Calculated properties

| Compound | Symmetry | System | Method | Remark | Result |
|---|---|---|---|---|---|
| FeLiO6Sn2 | #146 | - | GGA-PBEsol | - | harmonic average of the effective mass of holes over crystal directions 1.893 m_0; maximum spin magnetic moment on a single atom 3.951 μ_B |
| Sr2AuN | R-3m | - | r²SCAN | doubtful | harmonic average of the effective mass of holes over crystal directions 1.663 m_0 |
| AsF5K2O | #107 | - | r²SCAN | doubtful | harmonic average of the effective mass of holes over crystal directions 3.668 m_0 |
| Ba3Nb4O15Sr2 | #156 | - | r²SCAN | - | harmonic average of the effective mass of holes over crystal directions 1.549 m_0 |
| calcium pyrovanadate | #12 | - | GGA-PBEsol | doubtful | harmonic average of the effective mass of holes over crystal directions 3.854 m_0 |
| As2Ga4PSb | #82 | - | mTASK | - | harmonic average of the effective mass of holes over crystal directions 0.148 m_0 |
| NaYSSe | R3m | - | GGA-PBEsol | - | harmonic average of the effective mass of holes over crystal directions 0.499 m_0; arithmetic mean of the Voigt and Reuss shear moduli 28.91 GPa; E_VRH 71.36 GPa; elastic constant C11 100.7 GPa; elastic constant C12 26.77 GPa |
| InRhF6 | C2/m | sheet, 1 layer | optB88-vdW | - | harmonic average of the effective mass of holes over crystal directions 4.674 m_0 |
| MgO6Ti3 | #148 | - | r²SCAN | doubtful: the gap is so narrow that the bands may be inverted | harmonic average of the effective mass of holes over crystal directions 1.839 m_0 |
| Bi2S3Sb2Te3 | #10 | - | TASK | - | harmonic average of the effective mass of holes over crystal directions 0.330 m_0 |
| ClScSe | #59 | isolated sheet, 3-layer | r2SCAN+D3(BJ) | - | harmonic average of the effective mass of holes over crystal directions 0.367 m_0 |
| Se2SnZn | #186 | - | r2SCAN+D3(BJ) | - | harmonic average of the effective mass of holes over crystal directions 0.406 m_0 |
| HfMg2O6Ti | #146 | - | N12 | - | harmonic average of the effective mass of holes over crystal directions 2.098 m_0 |
| ZrGe3O8 | P2 | - | GGA-PBEsol | doubtful | harmonic average of the effective mass of holes over crystal directions 2.015 m_0 |
| F8MgSb2 | #12 | isolated sheet, 1L nanosheet | r2SCAN+D3(BJ) | - | harmonic average of the effective mass of holes over crystal directions 4.415 m_0 |
| Br5CdIInRb | #1 | - | r²SCAN | doubtful | harmonic average of the effective mass of holes over crystal directions 2.082 m_0 |
| Li2Na2P2Sr | #166 | - | SCAN+rVV10 | doubtful | harmonic average of the effective mass of holes over crystal directions 0.484 m_0 |
| LuTaN2O | Fmmm | - | GGA-PBEsol | - | harmonic average of the effective mass of holes over crystal directions 0.289 m_0; 50th-percentile optical transition energy 4.349 eV |
| GeP6Si2Zn3 | #5 | - | r²SCAN | - | harmonic average of the effective mass of holes over crystal directions 0.267 m_0; arithmetic mean of the Voigt and Reuss shear moduli 57.51 GPa; E_VRH 142.5 GPa; ΔH_mix relative to ZnGeP2 (P-4m2) and ZnSiP2 (P-4m2) -0.539 meV/atom; isotropic Poisson ratio (VRH) 0.239; polycrystalline longitudinal sound velocity 6.750 km/s |
| Ca2ClCs2F3H2 | #69 | - | HISS | - | harmonic average of the effective mass of holes over crystal directions 0.992 m_0; arithmetic mean of the Voigt and Reuss shear moduli 23.09 GPa; E_VRH 57.10 GPa; maximum zone-centre vibrational frequency of the computational cell 1013 1/cm; isotropic Poisson ratio (VRH) 0.236; polycrystalline longitudinal sound velocity 4.400 km/s |
| LiH3SO | C2/m | - | SG4 | doubtful | harmonic average of the effective mass of holes over crystal directions 1.698 m_0 |
| Hf2S5SeSn | #8 | - | mTASK | - | harmonic average of the effective mass of holes over crystal directions 0.586 m_0 |
| BaFSbSe2 | #14 | isolated sheet, 1L nanosheet | HSE12+SOC | doubtful | harmonic average of the effective mass of holes over crystal directions 0.988 m_0 |
| Ca3Cd4P6Sr | #8 | - | GGA-PBEsol | - | harmonic average of the effective mass of holes over crystal directions 0.316 m_0; ΔH_mix relative to Sr2Cd2P3 (C2/m) and Ca2Cd2P3 (C2/m) 0.197 meV/atom |
| cesium hydrogen difluoride | #12 | - | WC | doubtful | harmonic average of the effective mass of holes over crystal directions 3.266 m_0 |
| Br6CaPb2 | #12 | isolated sheet, 1L nanosheet | MS1 | doubtful | harmonic average of the effective mass of holes over crystal directions 2.109 m_0 |
| MgCd4Se5 | Cm | - | vdW-DF3-opt2 | - | harmonic average of the effective mass of holes over crystal directions 0.232 m_0 |
| Be2MgS5Zn2 | #160 | - | r2SCAN+D3(BJ) | - | harmonic average of the effective mass of holes over crystal directions 0.567 m_0 |
| Ga2S4Se | #87 | - | r²SCAN | doubtful | harmonic average of the effective mass of holes over crystal directions 2.750 m_0 |
| Br6GePbSn | #149 | - | r2SCAN+rVV10 | - | harmonic average of the effective mass of holes over crystal directions 0.902 m_0; arithmetic mean of the Voigt and Reuss shear moduli 7.44 GPa; E_VRH 19.49 GPa; ΔH_mix relative to Pb2GeBr6 (P-31m) and Sn2GeBr6 (P-31m) 0.163 meV/atom; isotropic Poisson ratio (VRH) 0.309 |
| Cd2Se3TeZn2 | #160 | - | r²SCAN | - | harmonic average of the effective mass of holes over crystal directions 0.265 m_0 |
| Al2S2Se | #12 | isolated sheet, 2-layer | LDA | - | harmonic average of the effective mass of holes over crystal directions 0.402 m_0 |